Calculated properties

ScTeI (#59); r²SCAN+D4; ρ<sub>calc</sub> 4.84 g/cm^3; formation energy with respect to competing phases 5 meV atom⁻¹
HgWMoSe<sub>4</sub> (#11); HSE06; calculated minimum direct energy gap 0.85 eV
SrPb<sub>4</sub>Se<sub>5</sub> (#87), temperature: 300; derived from AMSET without the carriers' screening of phonons (r²SCAN's bands fitted to HSE06's, with spin-orbit coupling), and from the phonons' Boltzmann equation (r²SCAN+rVV10); ZT_max (n-type, T = 600 K, κ<sub>ph</sub> scaled from 300 K) 0.8
KNiO<sub>2</sub> (#12); r²SCAN+U; maximum local magnetic moment 1.04 Bohr magnetons; J<sub>s</sub> 0.00 T; magnetic energy difference ΔE = E<sub>other</sub> − E<sub>FM</sub> (lowest-energy other order) -6 meV per magnetic atom
ZrTiRu3RhAlSi (R3m); HSE06; mean atomic volume 14.1 A^3/atom
Ta<sub>2</sub>Zn<sub>3</sub>Al<sub>14</sub>Si (#166); r²SCAN, from the optical spectrum; Drude plasma frequency 4.90 eV
Zr<sub>2</sub>BeGeTe (#187), element: Ge; r²SCAN+rVV10, harmonic; r2SCAN-calculated lowest optical vibrational frequency at Γ (minus sign for imaginary modes) 137 cm^-1; max. phonon frequency at q = 0 (r2SCAN, without NAC) 616 cm^-1; r2SCAN minimum phonon frequency ω<sub>min</sub> over cell-doubling modes (< 0 if imaginary) 82 cm^-1; frequency of the most unstable phonon mode from r2SCAN (negative, or 0 if all modes are stable) 0 cm^-1; maximum phonon energy ħω_max (r²SCAN) 649 cm^-1; centre of gravity of the r²SCAN vibrational density of states 241 cm^-1
MgAuZn<sub>2</sub> (#216); r2SCAN; calculated electronic band gap 0.00 eV
CoSc<sub>3</sub>O<sub>6</sub> (#148), temperature: 300; HSE06; κ<sub>L</sub> along the highest-κ<sub>L</sub> direction (BTE, HSE06, 300 K) 21.49 W/(m·K); κ<sub>L</sub>,avg (300 K, isotopically pure, BTE, HSE06) 20.70 W/(m·K); 4ph share of the total scattering rate of heat-carrying phonons at 300 K (HSE06 phonon BTE) 2.1 %; κ-weighted median phonon MFP (HSE06, BTE, 300 K) 73.6 nm; 300 K lattice thermal conductivity (LTC) along a from the Peierls–Boltzmann equation using HSE06 21.49 W/(m·K); lattice thermal conductivity along the b axis at 300 K from the Boltzmann transport equation with HSE06 21.49 W/(m·K)
HfBi (#129); r2SCAN; ρ(300 K) 29.5 μΩ·cm
V<sub>3</sub>Co<sub>2</sub>PN (#123); r2SCAN; magnetic moment per atom 0.53 μ_B/atom
Al<sub>3</sub>Si<sub>10</sub>P<sub>3</sub> (#25); HSE06; calculated electronic band gap 1.27 eV
V<sub>2</sub>H (#136); r²SCAN, from the optical spectrum; Drude plasma frequency 5.32 eV
Bi2SiO5 (Cmc21); r2SCAN; calculated electronic band gap 3.31 eV
Sr<sub>2</sub>MgTeO<sub>6</sub> (01-12) surface (#148); r2SCAN; surface energy γ 1.41 J m⁻²
HfBeSi (P63/mmc); r2SCAN; magnetic moment per atom 0.00 μ_B/atom
MgAl<sub>4</sub>Te<sub>7</sub> (#1); HSEsol (remark: without LO-TO splitting); ω<sub>max</sub>(Γ) 366 cm^-1
CuHgZnGaTe<sub>4</sub> (#82), temperature: 300; Boltzmann equation in r²SCAN; average lattice thermal conductivity at 300 K from the Boltzmann transport equation with r2SCAN 2.62 W/(m·K); smallest principal value of the lattice thermal conductivity tensor at 300 K from the Boltzmann transport equation with r²SCAN 2.33 W/(m·K); r2SCAN Boltzmann-transport lattice thermal conductivity anisotropy (highest/lowest direction) at 300 K 1.19; r2SCAN Boltzmann-equation mean phonon linewidth relative to frequency at 300 K 2.09 %; off-diagonal fraction κ<sub>OD</sub>/κ<sub>L</sub> at 300 K (BTE, r2SCAN) 2.85 %
Fe3GePo2 (P63/mmc); r2SCAN; shear modulus 16 GPa; Young's modulus (Y) 43 GPa
Nb<sub>5</sub>TcGe<sub>4</sub> (#83); r2SCAN; shear modulus 103 GPa; Young's modulus (Y) 262 GPa
AlTa<sub>3</sub>O<sub>3</sub>N<sub>4</sub> (#38); r2SCAN; magnetic moment per atom 0.00 μ_B/atom
ScNi<sub>4</sub>As<sub>2</sub> (#136); r2SCAN; mean atomic volume 13.1 A^3/atom
MnAl2O4 (P4122); r²SCAN+U; mean atomic volume 9.8 A^3/atom
PrRe2SiC (Cmcm); r2SCAN; mean atomic volume 16.2 A^3/atom